DFT results

tetragonal Y2CoGa8 [P4/mmm, No. 123] by r2SCAN meta-GGA → L* 84, CIELAB a* (+ red, − green) 0.00, b* (CIELAB color) 2, metric chroma C*ab 2
Y3Ir2PdSn3 [P-62m] by r2SCAN meta-GGA → L* 74, CIELAB a* (+ red, − green) 1, b* (CIELAB color) 3, metric chroma C*ab 4
tetragonal Eu2GaO3F [P4/nmm, No. 129] by r2SCAN meta-GGA → L* 47, CIELAB a* (+ red, − green) 2, b* (CIELAB color) 14, metric chroma C*ab 14
orthorhombic La2PtAgGe4 [Amm2, No. 38] by r2SCAN meta-GGA → L* 77, CIELAB a* (+ red, − green) 1, b* (CIELAB color) 3, metric chroma C*ab 3
fcc ScH3 by r2SCAN meta-GGA → L* 76, CIELAB a* (+ red, − green) 0.00, b* (CIELAB color) 2, metric chroma C*ab 2
rhombohedral ScTi3Ni4 [R-3m, No. 166] by r2SCAN meta-GGA → L* 72, CIELAB a* (+ red, − green) 1, b* (CIELAB color) -3, metric chroma C*ab 4
hexagonal LaY3 [P63/mmc, No. 194] by r2SCAN meta-GGA → L* 80, CIELAB a* (+ red, − green) 0.00, b* (CIELAB color) -2, metric chroma C*ab 2
tetragonal Pd6ZnSb [P4/mmm, No. 123] by r2SCAN meta-GGA → L* 84, CIELAB a* (+ red, − green) 1, b* (CIELAB color) 1, metric chroma C*ab 2